Calculated properties

gaseous Rh(PMe3)⁺, triplet, cation of: (trimethylphosphine)rhodium by r²SCAN-D4//ωB97X-D3(BJ) (remark: the singlet is spin-contaminated, so the true gap may differ much) -> E(singlet) − E(triplet) 0.23 eV
gaseous Zn(CH2tBu), name: (neopentyl)zinc by ωB97M-V//ωB97X-D3(BJ) (remark: not checked against measurements) -> adiabatic electron affinity (AEA) 0.85 eV
α-quartz SiO2 in P3221, vacancy of O, net spin 0 μB at charge 0 and 1 μB at charge -1 by HSE06 hybrid DFT (remark: the same atoms are lower as another defect; from an extrapolated curve; such values missed their lab check) -> energy released on relaxing charge state -1 from the equilibrium geometry of charge state 0 to its own 1.91 eV, S (q = -1, from the q = 0 geometry) 58
F-passivated 2×1 Si(100) surface with each dimer atom capped by a single F, one impact of a neutral 50 eV Ar atom, incident along the normal, on a line that passes 1.31 Å from Si 2.5 Å below the top and 0.63 Å from Si 3.9 Å below the top, slab at 0 K, depths below the host's highest atom, negative above it by r²SCAN molecular dynamics (remark: one trajectory, not a mean) -> projectile KE after 26.2 fs 47.44 eV, projectile KE after 30.5 fs 44.76 eV, projectile KE after 48 fs 13.98 eV, projectile KE after 56 fs 2.61 eV, projectile KE after 221 fs 0.91 eV, projectile KE after 326 fs 0.97 eV
amorphous In2O3 (a-In2O3), O atom (of those within 4 Å) whose 1s level changes most at an O vacancy (charge 0) by LAK on r²SCAN geometries (remark: such values missed their lab check; a learned potential made the glass; most sites may ionize in a larger cell; some sites aren't minima in HSE06; some sites include a lasting rearrangement of the glass) -> average magnitude of C_Q = e²qQ/h for ¹⁷O across 12 sites 3.47 MHz, minimum absolute nuclear quadrupole coupling constant C_Q of oxygen-17 among 12 sites 1.19 MHz, largest absolute ¹⁷O NQCC (C_Q) of 12 oxygen sites 5.45 MHz, 1σ dispersion in the magnitude of C_Q (e²qQ/h) for ¹⁷O over 12 sites 1.20 MHz, size of the quadrupole coupling C_Q of ¹⁷O (mean over the 5 sites where it's bonded to 3 In) 4.38 MHz, size of the quadrupole coupling C_Q of ¹⁷O (mean over the 7 sites where it's bonded to 4 In) 2.81 MHz
pseudomorphic Co on clean TiC(100), 1-monolayer film by r²SCAN+rVV10 -> work function 4.27 eV, d_min(first layer–C_sub) 1.87 Å, Bader atomic charge averaged over the first layer 0.07 e, abs(μ_spin) per atom (Hirshfeld, top layer) 2.36 μ_B, εd − EF (top layer) -1.65 eV
unpassivated Co(0001) surface, reaction MoO2Cl* → MoO2* + Cl* (further dissociation; following MoO2Cl2 → MoO2Cl* + Cl*; the grafted Mo is bonded to four Co of the surface), slab model with a 0.84 nm² lateral cell by r²SCAN+rVV10 (remark: not checked against measurements) -> reaction barrier 0.56 eV, barrier for the reverse reaction 0.05 eV
gas-phase dissociative ionization e⁻ + ZrCp(NMe2)2 → Zr(NMe2)2 + Cp⁺ + 2 e⁻ by ωB97M-V//ωB97X-D3(BJ) (remark: not checked against measurements; a ground state's spin is unsure; spin-contaminated) -> Eth (thermochemical, 0 K) 12.82 eV
m-zirconium dioxide, silicon–carbon defect pair (Si_Zr–C_O), net charge -2, at the O lattice position having 4 Zr atoms 2.15 to 2.27 Å away by r2SCAN meta-GGA -> q_Bader(O) for one atom 3.7 Å from the defect center -1.30 e, q_Bader(Zr) for one atom 3.9 Å from the defect center 2.65 e, q_Bader(O) for one atom 3.9 Å from the defect center -1.31 e, q_Bader(O) for one atom 5.0 Å from the defect center -1.30 e
bare a-InGaZnO4, C atom (in C6H16NSi; bonded to 3 H and C; one of 4 alike) of reacted SiH3(NiPr2) (split into C6H16NSi (on Ga and O) and H (on Zn)), at a coverage of 0.86/nm² by PBEsol ΔSCF on r²SCAN+rVV10 geometries (remark: its lab check passed, but had no case like this; one small patch, and a learned potential made the glass; other products may be lower) -> BE(C 1s) relative to E_vac of the surface prior to adsorption (single-line experimental calibration) 290.70 eV
one Cd atom on free-standing pristine monolayer 1H-MoTe2, where it lands by r²SCAN+rVV10 -> q_Bader(Cd) 0.05 e, Hirshfeld spin moment of Cd 0.00 μ_B, total magnetic moment 0 μ_B, shortest Cd–Te distance d_min 3.62 Å
isolated neutral Ti–Tc atom pair, lowest-energy state found, ratio of the interatomic potential to the unscreened nuclear repulsion by scalar-relativistic r²SCAN (remark: not checked against measurements; r2SCAN's free Ti atom has a configuration that isn't the lowest in CCSD(T); r2SCAN's free Tc atom has a configuration that isn't the lowest in CCSD(T)) -> V(r)/[Z₁Z₂e²/(4πε₀r)] at a separation of 0.9 Å 0.0111, V(r)/[Z₁Z₂e²/(4πε₀r)] at a separation of 1 Å 0.00713, V(r)/[Z₁Z₂e²/(4πε₀r)] at a separation of 1.1 Å 0.00448, V(r)/[Z₁Z₂e²/(4πε₀r)] at a separation of 1.2 Å 0.00267, V(r)/[Z₁Z₂e²/(4πε₀r)] at a separation of 1.3 Å 0.00142, V(r)/[Z₁Z₂e²/(4πε₀r)] at a separation of 1.4 Å 0.000583